BH2Cl(ads) → BH2(ads) + Cl(ads) on the Ru(0001) surface by harmonic transition-state theory on r²SCAN+rVV10//rev-vdW-DF2 (remark: the same calculation in rev-vdW-DF2 missed its lab check on barriers) → lg(k_fwd/s⁻¹) at 200 °C 9.9, lg(k_fwd/s⁻¹) at 300 °C 10.4, lg(k_fwd/s⁻¹) at 400 °C 10.8, log10 of the reverse rate coefficient in s⁻¹ per surface site at 300 °C, for unit coverages of the reacting species 5.6, log10 of the probability of reaction per surface impingement from the gas at 300 °C 0.0
elementary step CH3OH* + Br* → CH3O* + HBr* on Mo(321) by harmonic transition-state theory on optB88-vdW//rev-vdW-DF2 (remark: the same calculation in rev-vdW-DF2 missed its lab check on barriers) → log10(k_f/s⁻¹) at 200 °C, per site at unit coverages 1.9, log10(k_f/s⁻¹) at 300 °C, per site at unit coverages 3.8, log10(k_f/s⁻¹) at 400 °C, per site at unit coverages 5.1, log10 of the reverse rate coefficient in s⁻¹ per surface site at 300 °C, for unit coverages of the reacting species 11.1
Rh(C2H5)F5(ads) → Rh(C2H4)F5(ads) + H(ads) on the Rh(111) surface by harmonic transition-state theory on r²SCAN+rVV10//rev-vdW-DF2 (remark: the same calculation in rev-vdW-DF2 missed its lab check on barriers; the energy of spin polarization is rev-vdW-DF2's; the slab's lower magnetic state isn't used; further bonds break past the saddle) → lg(k_fwd/s⁻¹) at 200 °C 4.8, lg(k_fwd/s⁻¹) at 300 °C 6.1, lg(k_fwd/s⁻¹) at 400 °C 7.1, log10 of the reverse rate coefficient in s⁻¹ per surface site at 300 °C, for unit coverages of the reacting species 1.6
CH(a) + O(a) → OH(a) + C(a) step at the iridium (111) surface by harmonic transition-state theory on r²SCAN+rVV10//rev-vdW-DF2 (remark: the same calculation in rev-vdW-DF2 missed its lab check on barriers) → log10(k_f/s⁻¹) at 200 °C, per site at unit coverages -7.1, log10(k_f/s⁻¹) at 300 °C, per site at unit coverages -3.6, log10(k_f/s⁻¹) at 400 °C, per site at unit coverages -1.0, log10 of the reverse rate coefficient in s⁻¹ per surface site at 300 °C, for unit coverages of the reacting species 2.1